Calculated properties

Formula & Space group & System & Theory & Result \\
\hline
BiPt2Y2 & #127 & - & DFT-PBEsol & bulk modulus 103 GPa \\
Y2RuPt3Ga4 & P-4m2 & - & DFT-r2SCAN & length of lattice vector a 4.261 Å; lattice parameter c 10.05 Å \\
Mn6ScSn6 & #191 & In_Sn center (site 3 of 3), 1 in every 18 substituted & PET-OMat-S (machine-learned potential) & energy of substitution 0.47 eV \\
Hf3MnN(110) & #63 & 6.2 Å slab & DFT-PBEsol & computed bandgap 0.00 eV \\
Cu2In3Ti3 & #189 & - & r²SCAN+rVV10 & net magnetization 0.12 μB/atom \\
Fe2Pd7 & Fmmm & - & HSEsol & density of states within about 0.2 eV of the Fermi energy 0.320 states/eV per atom; spin polarisation in the vicinity of the Fermi level -37.16 %; largest local spin magnetic moment μ_spin 3.803 μB \\
CaCl2Cs2I2(100) & #139 & 5.4 Å slab & PBEsol+D3(BJ) & computed lowest direct bandgap 4.571 eV \\
GeSnTe2 & #8 & Sn_Ge^{×} center (site 3 of 4), 48-site supercell, all Δμ = 0 relative to the elemental phases & DFT-HSE06 & E_form -0.42 eV \\